With r2SCAN, we obtain for NaAlP2S6 in Fdd2, #43 a total magnetic moment per atom of 0.00 μ_B/atom.
With r2SCAN, we obtain for ordered Sr0.5Ca0.5Tl3 in P4/mmm, #123 a total magnetic moment per atom of 0.00 μ_B/atom.
With r2SCAN+rVV10, we obtain for GaPSeS3 in P1, #1 a total magnetic moment per atom of 0.00 μ_B/atom.
With r2SCAN+rVV10, we obtain for ordered Cs0.5Li1.5S in C2/m, #12 a total magnetic moment per atom of 0.00 μ_B/atom.
Calculations on RbLi4Sb4 in Immm, #71 with r2SCAN+rVV10 yield a total magnetic moment per atom of 0.00 μ_B/atom.
With r2SCAN, we obtain for CaHgGeO4 in Cmcm, #63 a total magnetic moment per atom of 0.00 μ_B/atom.
Calculations on pyrite-type OsS2 in Pa-3, #205 with r2SCAN yield a total magnetic moment per atom of 0.00 μ_B/atom.
Calculations on Li2Al in Cmcm with r2SCAN yield a total magnetic moment per atom of 0.00 μ_B/atom.
With r2SCAN+rVV10, we obtain for InAsO4 in I-4 a total magnetic moment per atom of 0.00 μ_B/atom.
Calculations on C40 HfSn2 with r2SCAN yield a total magnetic moment per atom of 0.00 μ_B/atom.
Calculations on RbCdBO3 in P213 with HSE06 yield a total magnetic moment per atom of 0.00 μ_B/atom.
With r2SCAN, we obtain for CaPb2O3 in Pmmm, #47 a total magnetic moment per atom of 0.00 μ_B/atom.
Calculations on BeICl in P42/nmc, #137 with r2SCAN+rVV10 yield a total magnetic moment per atom of 0.00 μ_B/atom.
With r2SCAN, we obtain for CsSnAs3O6 in R3 a total magnetic moment per atom of 0.00 μ_B/atom.
With r2SCAN, we obtain for Rh2Pd4H in P-3m1, #164 (remark: the magnetic order is undecided) a total magnetic moment per atom of 0.48 μ_B/atom.
Calculations on Ti2SiH in I4/mcm, #140 with r2SCAN yield a total magnetic moment per atom of 0.00 μ_B/atom.
With PBEsol, we obtain for RbCdScTe3 in Cmcm, #63 a total magnetic moment per atom of 0.00 μ_B/atom.
Calculations on Mg2Al in P-62m, #189 with PBEsol yield a total magnetic moment per atom of 0.00 μ_B/atom.
With r2SCAN, we obtain for NaZr2S3 in P-3m1 a total magnetic moment per atom of 0.00 μ_B/atom.
With r2SCAN+rVV10, we obtain for Ra2SrCl6 in P-62m, #189 a total magnetic moment per atom of 0.00 μ_B/atom.
Calculations on AlO(OH) in R3m, #160 with r2SCAN+rVV10 yield a total magnetic moment per atom of 0.00 μ_B/atom.
Calculations on Pb2(I2)(CO3)2 in P21/c, #14 with r2SCAN+rVV10 yield a total magnetic moment per atom of 0.00 μ_B/atom.
Calculations on ZnSe2S in Ama2 with r2SCAN yield a total magnetic moment per atom of 0.00 μ_B/atom.
Calculations on NaLi2BN2 in I4mm, #107 with r2SCAN yield a total magnetic moment per atom of 0.00 μ_B/atom.
With r2SCAN, we obtain for LiSnSb in F-43m, #216 a total magnetic moment per atom of 0.00 μ_B/atom.
Calculations on Ti2TcB4 in Imm2, #44 with r2SCAN yield a total magnetic moment per atom of 0.00 μ_B/atom.
Calculations on Zn2Te3O8 in C2/c with r2SCAN yield a total magnetic moment per atom of 0.00 μ_B/atom.
Calculations on KBr2Cl in P21/m, #11 with r2SCAN yield a total magnetic moment per atom of 0.00 μ_B/atom.
With r2SCAN+rVV10, we obtain for LiGeBS4 in I-4, #82 a total magnetic moment per atom of 0.00 μ_B/atom.
With r2SCAN+rVV10, we obtain for Li2Y2S3 in R-3m, #166 a total magnetic moment per atom of 0.00 μ_B/atom.
With r2SCAN, we obtain for PdAu2 in Immm, #71 a total magnetic moment per atom of 0.00 μ_B/atom.
With HSE06, we obtain for BeTe in F-43m, #216 a total magnetic moment per atom of 0.00 μ_B/atom.